- titanium aluminum carbide Ti3AlC2 (P63/mmc): DFT-r2SCAN Bader partial charge averaged over Ti sites 1.57 e, Bader partial charge averaged over Al sites -0.80 e, Bader partial charge averaged over C sites -1.95 e
- titanium oxide Ti5O8 (P1): r²SCAN+U elastic stiffness constant C44 72.6 GPa, elastic stiffness constant C55 83.9 GPa, elastic stiffness constant C66 76.4 GPa, elastic stiffness constant C14 -2.1 GPa, elastic stiffness constant C15 -7.6 GPa, elastic stiffness constant C16 -11.6 GPa
- Ca5Hg3 (I4/mcm): DFT-r2SCAN imaginary part of the interband dielectric function at 3 eV 1.6, imaginary part of the interband dielectric function at 5 eV 5.1
- nickel boride Ni2B (Fddd): DFT-r2SCAN electronic DOS at the Fermi energy 0.62 per eV per atom
- K4NaCuAs2 (P63/mmc): r²SCAN+rVV10 in-plane (ab) electron effective mass 0.30 m₀, electron effective mass along c 0.21 m₀
- Sr3YCo2O8 (Pm): r²SCAN+U Drude plasma energy ħΩ_p 2.43 eV, root-mean-square Fermi velocity 7.11 ×10⁵ m/s, interconnect figure of merit ρλ 61.5 ×10⁻¹⁶ Ω m², smallest principal plasma frequency 0.48 eV, highest plasma frequency ω_p in any direction 3.04 eV, ρ_0λ along the best axis 40.1 ×10⁻¹⁶ Ω m²
- double perovskite Sr2YMoO6: r²SCAN+U shear elastic modulus 69.2 GPa, tensile modulus 179 GPa, Poisson's ratio (μ) 0.29, ρ 5.44 g/cm3, incompressibility K 144 GPa, A^U 0.21
- beryllium tin fluoride BeSn2F6 (C2/c): r²SCAN+SOC energy separation of the spin-split valence bands 0.00 meV, spin-splitting parameter α of the valence band 0.00 eV Å, spin splitting of the conduction band 0.00 meV, conduction-band spin-splitting coefficient α 0.00 eV Å